Computed values

Ge2TeI2 (R-3m, no. 166) was studied in HSE06+D3, where its calculated least direct gap equals 1.52 eV, its calculated band gap with spin-orbit coupling equals 1.29 eV, its density equals 5.76 g/cm³ and its energy above competing phases equals 27 meV/atom. calcite-type GaBO3 was studied in HSE06, where its calculated least direct gap equals 6.25 eV, its density equals 4.98 g/cm³ and its energy above competing phases equals -8 meV/atom. Within HSE06, Sr2IrTaO6 (P2_1/c, no. 14) is found to have a calculated least direct gap of 3.18 eV and a calculated band gap with spin-orbit coupling of 3.02 eV. Sr8Bi3AsTe2 (C2, no. 5) was studied in HSE06, where its calculated least direct gap equals 1.63 eV and its calculated band gap with spin-orbit coupling equals 1.21 eV. MgIn2SnAs4 (I-42m) was studied in HSE06, where its calculated least direct gap equals 0.92 eV and its calculated band gap with spin-orbit coupling equals 0.81 eV. Ga4SbP3 (P63mc) was studied in HSE06, where its calculated least direct gap equals 1.25 eV and its calculated band gap with spin-orbit coupling equals 1.14 eV. ZnSnP2 (Cm, no. 8) was studied in HSE06, where its calculated least direct gap equals 1.37 eV. In experiments on ZnSnP2 (chalcopyrite, I-42d), the band gap is 1.66 eV (at Γ). Within r2SCAN, Sr4Sn2MoO10 (P21/c) is found to have a calculated least direct gap of 0.11 eV.